Computed values

gaseous Ca(allyl), name: (allyl)calcium / ωB97M-V//ωB97X-D3(BJ) / Ca(4s) character of the attached electron's orbital at the anion's equilibrium geometry: 86 % / share of the attached electron's orbital in the relaxed anion not accounted for by the isolated atoms' occupied shells: 10 % / root-mean-square (RMS) radius of the orbital occupied by the extra electron in the geometry-optimized anion: 2.9 angstrom
gaseous CaBr, name: calcium monobromide / ωB97M-V//ωB97X-D3(BJ) / Ca(4s) character of the attached electron's orbital at the anion's equilibrium geometry: 86 % / share of the attached electron's orbital in the relaxed anion not accounted for by the isolated atoms' occupied shells: 10 % / root-mean-square (RMS) radius of the orbital occupied by the extra electron in the geometry-optimized anion: 2.8 angstrom